Calculations on an interstitial Ir atom (Ir$_\text{i}$) in α-quartz silicon(IV) oxide [P3$_2$21] (charge +2, spin 1/2, about C1 symmetry, nucleus: Si with 4 O at 1.58 to 1.68 Å, 2.94 Å from the atom with the most spin) with DD-PBE0 on HSE06 geometries yield a net spin within the atom's Voronoi cell of 0.000 electrons. Calculations on a Ga atom (bonded to 4 O; 2.80 Å from the defect) at interstitial H (charge -1; as H on metal; nearest metals Zn at 1.8 Å, In at 2.0 Å, Zn at 2.6 Å, Ga at 2.8 Å and Ga at 2.9 Å) in amorphous In-Ga-Zn oxide (In:Ga:Zn = 1:3:2) with LAK on r²SCAN geometries (remark: such values missed their lab check; a learned potential made the glass; usually not the lowest form at this charge) yield a gallium-71 quadrupolar coupling C_Q of 6.0 MHz.